First-principles data

r2SCAN predicts that Cu at the N position in Ta4N5 in I4/m, No. 87 (energetically preferred site among the inequivalent ones) (remark: not checked against measurements) has a heat of solution of copper (references: bulk Cu, N2) of 3.88 eV.

PBE0-D3(BJ) on r2SCAN+rVV10 geometries predicts that one Ne atom in non-crystalline SiBCN with 8 atom % H (represented by Si28B24N54C8H10) (at the minimum-energy site of one simulation cell, centre 3 Å from the closest atom of the guest-free glass, closest contact Ne···H = 3.00 Å) (remark: not checked against measurements; the glass is a bond-switching model) has a ΔE_sol (free gas → dissolved state, negative if exothermic) of -0.10 eV.

RPBE on rescaled r2SCAN geometries predicts that interstitial F in titanium nitride (TiN) in Fm-3m, No. 225 (F incorporated from HF with loss of H2, at its preferred site coordinated to 4 Ti and 4 N) (remark: not checked against measurements) has a solution energy without ZPE correction of 5.46 eV and an E_sol incl. r2SCAN ZPE of 5.45 eV.

r2SCAN predicts that a single Cu atom inserted into the a-Si:H network at 10 at.% H (for q = 0, averaged over cells with only the lowest-energy site of each counted) (remark: not checked against measurements; a learned potential made the glass; charge or spin leaves the guest in some cells; the glass settled further in some cells) has a solution energy relative to bulk Cu of 0.14 eV and a dissolution energy with respect to a free Cu atom of -3.75 eV.